{"compound": "Ba2SO", "space_group": "#9", "method": "DFT-LDA", "remark": "doubtful: it includes the strain energy of another functional's geometry", "energy difference ΔE with respect to the Pnnm ordered configuration [meV atom⁻¹]": 3.868}